Computed values

Formula & Symmetry & System & Functional & Remark & Result & measured \\
\hline
AlTaSe$_{3}$S & C2/m & - & SevenNet-0 (machine-learned potential) & doubtful: it includes the strain energy of another functional's geometry & formation energy from the elements -0.83 eV atom⁻¹ & - \\
IrP$_{2}$ & P2$_{1}$/c & ruthenium replacing iridium, sublattice concentration 1/12 & r2SCAN+rVV10 & - & substitution energy E$_{sub}$ 0.99 eV & - \\
ScZrS & P4/nmm & (100) surface, thickness t = 5.4 Å & HSE06 & - & N(E) within ~0.2 eV of E$_{F}$ 0.541 states/eV per atom & - \\
PdSnSe4 & - & neutral Sn vacancy in a sheet, 36-atom cell & GGA-PBEsol & - & valence band maximum below the vacuum level 5.35 eV & - \\
In$_{8}$P$_{7}$As & Pmmm & neutral lithium interstitial, 32-atom host supercell, chemical potentials taken from the elemental phases & N12 & doubtful: it includes the strain energy of another functional's geometry & formation enthalpy -0.86 eV & - \\
Sc4SnC2Se & P-6m2 & neutral Sc vacancy (site 2 of 2), 32-atom cell, from the pure elements & HSE06 & doubtful: it includes the strain energy of another functional's geometry & formation enthalpy 6.32 eV & - \\
K$_{2}$TeIBr$_{3}$ & Fmm2 & - & HSE06 & - & computed energy band gap 2.57 eV & - \\
MgZn2-type KNa$_{2}$ & - & neutral interstitial sodium, 36-atom supercell, K-rich conditions & AM05 & doubtful: it includes the strain energy of another functional's geometry & formation enthalpy 0.55 eV & - \\
ScGe3 & Cmcm & - & SevenNet-l3i5 (machine-learned potential) & - & volume 18.8 Å³/atom & - \\
Sc2IrNi3 & R-3m & neutral Ni vacancy, 24-atom cell & LDA & - & N(E) within ~0.4 eV of E$_{F}$ 0.907 states/eV per atom & - \\
B5As3Sb2 & C2 & - & LDA & - & direction-averaged hole mass m$_{h}$ (harmonic mean) 0.239 mₑ & - \\
ScSbO$_{4}$ & C2/c & nitrogen replacing oxygen (next to 2 Sb and 1 Sc), sublattice concentration 1/16 & LDA & doubtful: it includes the strain energy of another functional's geometry & substitution energy E$_{sub}$ 5.10 eV & - \\
TiVO$_{4}$ & Pmma & - & SevenNet-0 (machine-learned potential) & - & frequency of the lowest Γ-point optical mode (negative values denote imaginary frequencies) -125.6 cm^-1 & - \\
La$_{3}$Au$_{8}$Al$_{3}$ & P-1 & - & r²SCAN & - & lattice parameter a 4.605 Å; cell parameter along the b axis 8.688 Å; cell length c 8.758 Å & - \\
Pt$_{2}$ZnGe$_{2}$ & P-3m1 & (0001) surface, thickness t = 10.3 Å & HSE06 & doubtful: it includes the strain energy of another functional's geometry & surface energy σ 0.59 J/m² & - \\
Al2B5N7 & R3m & Zn substituting for B (site 2 of 5), 5% Zn & TASK & - & total spin magnetic moment of the cell 1.017 μ_B; largest atomic spin magnetic moment 0.219 μ_B & - \\
Mn2IrCo2PtAl2 & P-4m2 & Cu substituting for Ir, 1 in 4 & GGA-PBEsol & - & lattice parameter a 4.145 Å; cell length c 5.849 Å; mean distance between the dopant and its 8 nearest neighbours 2.482 Å; per-atom volume change ΔV/V$_{0}$ -0.713 % & - \\
Sc$_{2}$Se$_{3}$ & P2$_{1}$/m & (100) surface, thickness t = 13.0 Å & LDA & - & computed energy band gap 0.97 eV & bulk Sc2Se3 (Fddd): band gap 2.13 eV \\
hexagonal Nb4InSiC2 & #187 & - & SG4 & - & N(E) within ~0.4 eV of E$_{F}$ 0.447 states/eV per atom & - \\
Ag2MoBr6 & - & sheet & GGA-PBEsol & - & N(E) within ~0.4 eV of E$_{F}$ 0.488 states/eV per atom; spin polarization near E$_{F}$ 72.54 %; largest atomic spin magnetic moment 1.650 μ_B & - \\
L12 Fe$_{3}$Ga & - & zirconium replacing gallium, sublattice concentration 1/8 & LDA & - & N(E) within ~0.4 eV of E$_{F}$ 0.942 states/eV per atom; spin polarization near E$_{F}$ -24.59 %; total spin magnetic moment of the cell 51.03 μ_B; largest atomic spin magnetic moment 2.178 μ_B & - \\
Nb$_{2}$Ru$_{3}$In & P4/mmm & (110) surface, thickness t = 6.7 Å & HSE06 & doubtful: it includes the strain energy of another functional's geometry & surface energy σ 1.98 J/m² & - \\
FeCoNi3 & Cmcm & - & GGA-PBEsol & - & magnetic moment per atom 1.24 μB/atom & - \\
Sc$_{8}$Te$_{3}$S$_{5}$Se$_{2}$ & P1 & - & GGA-PBEsol & - & volume 21.4 Å³/atom & - \\